Crystal	Symmetry	System	Method	Remark	Volume [Å³/atom]
Zn2AuMgSe4	I-42m, No. 121	-1.2% biaxial strain in the (001) plane	DFT (PBEsol)	-	23.6
PdRuAs	P4/nmm, No. 129	-	DFT (PBEsol)	-	15.3
Hg2Ba	Imma, No. 74	-	SevenNet-l3i5 (machine-learned potential)	-	33.7
Ag2HgGeS4	I-42m	-3% biaxial strain in the (001) plane	mBEEF	-	23.0
Al2BSb3	I-4m2, No. 119	-	HSE06 hybrid DFT	-	25.3
AuAg2RbS2	C2/m, No. 12	+0.8% biaxial strain in the (010) plane	r2SCAN+rVV10	-	26.7
Si4GeC3	P-43m, No. 215	-	DFT-LDA	-	12.3
SrZnCdF6	P312	+1% biaxial strain in the (0001) plane	HSE06 hybrid DFT	-	15.7
W2RuPt	Cmmm	-	rSCAN	-	14.9
In2CdZr	P4/mmm, No. 123	-	MACE-MPA-0 (machine-learned potential)	-	22.0
PbN3Cl	P2_1/m, No. 11	+0.8% uniaxial strain along [001]	SevenNet-l3i5 (machine-learned potential)	doubtful: it relaxed to a cell whose proportions differ from the given one's by over 8%	18.5
InCuNi2	Fm-3m, No. 225	-	r2SCAN meta-GGA	-	12.9
Au3Pt	P-6m2, No. 187	-	optB88-vdW	-	17.4
WHg2MgN4	I-42m, No. 121	-	PET-MAD-S 1.6 (machine-learned potential)	-	15.0
SnAgPdHf	F-43m, No. 216	-	PET-OMat-S (machine-learned potential)	-	18.8
CdAu2SiS4	I-42m, No. 121	-	DFT (PBEsol)	-	21.3